r2SCAN run on HfNbN2 [#187], m/n superlattice, m = 3, n = 3 finished: D_calc = 11.18 g/cm^3, mean nearest-neighbor separation = 2.228 angstrom, unit cell dimension a = 3.054 angstrom, unit cell dimension c = 16.52 angstrom, mean Nb–neighbor distance (6 nearest neighbors) = 2.231 angstrom, mean Hf–neighbor distance (6 nearest neighbors) = 2.243 angstrom
r2SCAN run on La2Sc2InN5 [#160] finished: D_calc = 6.407 g/cm^3, mean nearest-neighbor separation = 2.378 angstrom, unit cell dimension a = 3.437 angstrom, unit cell dimension c = 41.99 angstrom, average nearest-neighbor distance at the 6-coordinate La site = 2.548 angstrom
r2SCAN run on Co5IrNi3 [#157] finished: D_calc = 10.95 g/cm^3, mean nearest-neighbor separation = 2.473 angstrom, unit cell dimension a = 4.343 angstrom, unit cell dimension c = 6.153 angstrom, mean Ir–neighbor distance (12 nearest neighbors) = 2.522 angstrom, mean Co–neighbor distance (12 nearest neighbors) = 2.506 angstrom
r2SCAN run on Mg2AuCu3 [#166] finished: D_calc = 7.952 g/cm^3, mean nearest-neighbor separation = 2.634 angstrom, unit cell dimension a = 4.935 angstrom, unit cell dimension c = 12.96 angstrom, average nearest-neighbor distance at the 12-coordinate Au site = 2.748 angstrom